First-principles data

Within HSE06 hybrid DFT, a (100)-oriented surface of Ba-Bi compound BaBi5 (space group Immm, orthorhombic) (10.1 Å thick film) is found to have a theoretical band gap of 0.0 eV.

A (100)-oriented surface of strontium calcium mercury phosphide (SrCaHgP2) (space group Cmc21, orthorhombic) (8.5 Å thick film) was studied in vdW-DF3-opt1, where its CBM depth below vacuum equals 3.4 eV.

Within AM05, a neutral La-on-Ba antisite defect (La(Ba)) in barium lanthanum tantalum oxide (Ba2LaTaO6) (space group R-3, rhombohedral) (periodic cell with 30 atoms) (remark: doubtful) is found to have a total spin moment per cell of 0.243 μB and a max. atomic spin moment ms of 0.053 μB.

Within r2SCAN meta-GGA, the (001) Sc4AsSe4 surface (space group I4/m, tetragonal) (8.1 Å thick film) is found to have an average distance from each atom to its closest neighbor of 2.636 angstrom, a film thickness (nucleus to nucleus) of 6.172 angstrom and a shortest interatomic distance d_min of 2.608 angstrom.

Within r2SCAN meta-GGA, Zn2Mg2HgSeTe4 (space group Cm, monoclinic) (remark: doubtful: it includes the strain energy of another functional's geometry) is found to have a HgZn4SeTe4–HgMg4SeTe4 mixing energy (R3m endmembers as reference) of 10.25 meV per atom.

A substitutional Cu impurity at the Te site (Cu(Te)) (site 1 of 5) in gallium telluride (Ga7Te10) (space group R32, rhombohedral) (substituted fraction x = 1/20) was studied in r2SCAN meta-GGA (remark: doubtful: it includes the strain energy of another functional's geometry), where its ΔE_sub equals 3.4 eV.

Within HSE12, KRb3C4O4 (space group Amm2, orthorhombic) (remark: doubtful: it includes the strain energy of another functional's geometry) is found to have a KCO–RbCO mixing energy (I4/mmm endmembers as reference) of 4.267 meV per atom.

Within DFT (PBEsol), Ga substituting for Zn (site 1 of 3) in MgZn3S4 (space group Cm) (1 in 12) (remark: doubtful: the moment doesn't fit the electron count, so bands are partly filled on this k-mesh) is found to have a total spin moment per cell of 0.627 μB and a max. atomic spin moment ms of 0.149 μB.

the (110) Ga2GeS surface (space group I-42d, tetragonal) (7.9 Å thick film) was studied in HSE06 hybrid DFT, where its theoretical band gap equals 1.6 eV.

Within DFT (PBEsol), a substitutional Pb impurity at the Bi site (Pb(Bi)) in Pd-Cu-Bi compound Pd9CuBi2 (space group P4/mmm, tetragonal) (substituted fraction x = 1/4) is found to have a DOS within ~0.4 eV of EF of 0.729 states/eV per atom.

Within r2SCAN meta-GGA, the (010) surface of Cu2GeS3 (space group Fdd2) (5.6 Å film) (remark: doubtful) is found to have a work function Φ of 5.3 eV.

Within PBEsol+DMFT, the (010) surface of LaNiO3 (space group C2/c) (5.4 Å film) is found to have a max. long-lived d moment (PM state) of 0.976 μB and a maximum instantaneous local moment of a d shell of 1.367 μB.

Within DFT (PBEsol), Ag substituting for Pd (next to 3 Co, 3 Ni and 6 Pd) in CoPd2Ni4 (space group R3m) (12.5% Ag) is found to have an a-axis length of 2.580 angstrom, a unit cell dimension c of 43.22 angstrom, a doped-site bond distance d_avg, averaged over the 12 nearest neighbours of 2.616 angstrom and a change in cell volume per atom of 0.565 %.

A (10-10)-oriented surface of zirconium zinc antimonide (Zr6ZnSb2) (space group P-62m, hexagonal) (6.6 Å thick film) was studied in DFT (PBEsol), where its surface energy γ equals 1.8 J/m2.

Within HSE06 hybrid DFT, a (101)-oriented surface of Sr-Ca-Au compound SrCa2Au3 (space group P4/mmm, tetragonal) (10.3 Å thick film) (remark: doubtful: it includes the strain energy of another functional's geometry) is found to have a surface energy γ of 0.7 J/m2.

Within CAM-B3LYP, Mn substituting for Cu in Cu6SnWSe8 (space group F-43m) (1 in 24) is found to have a total spin moment per cell of 4 μB and a max. atomic spin moment ms of 4.202 μB.

Within r2SCAN meta-GGA, a substitutional Au impurity at the Pd site (Au(Pd)) in L12 Cu3Pd (substituted fraction x = 1/8) is found to have a ΔE_sub of 0.1 eV.

Within r2SCAN meta-GGA, a neutral O interstitial in Zr7TaC4N4 (space group Pm) (32-atom cell) is found to have a DOS within ~0.4 eV of EF of 0.259 states/eV per atom.

Within r2SCAN meta-GGA, the La-Cu compound La3Cu (space group Imm2, orthorhombic) is found to have a V/N of 30 Å^3/atom.

Within r²SCAN+SOC, Na substituting for Sn in D019 Ti3Sn (space group P63/mmc) (1 in 6) is found to have a ΔE_sub of 4.0 eV.

Within PET-OMat-S (machine-learned potential), a neutral vacancy on the Ni sublattice (V(Ni)) (site 2 of 3) in Mg-La-Ni compound Mg2LaNi9 (space group R-3m, rhombohedral) (36-atom cell, chemical potentials of the pure elements) is found to have an E_f of 0.5 eV.

A (001)-oriented surface of palladium nickel phosphide (PdNi2P) (space group Cmcm, orthorhombic) (9.7 Å thick film) was studied in DFT (PBEsol), where its surface energy γ equals 2.2 J/m2.

Within r²SCAN+rVV10, a substitutional Sn impurity at the Mn site (Sn(Mn)) in full-Heusler GaMnCo2 (substituted fraction x = 1/8) is found to have a DOS within ~0.4 eV of EF of 0.727 states/eV per atom, a spin polarisation of the electronic states near the Fermi level of 7.19 %, a total spin moment per cell of 33 μB and a max. atomic spin moment ms of 3.123 μB.

Within DFT (PBEsol), Ba2MgGa4Al3 (space group C222) is found to have a DOS within ~0.4 eV of EF of 0.308 states/eV per atom.